Simulation summary

hybrid DFT (HSE06) run on triclinic NaAgHgSiSeTe3 [#1] (remark: doubtful: the cell and its end members may not have kept one structure) finished: mixing enthalpy with respect to Cm Ag2HgSiSeTe3 and Cm Na2HgSiSeTe3 = 10.26 meV/atom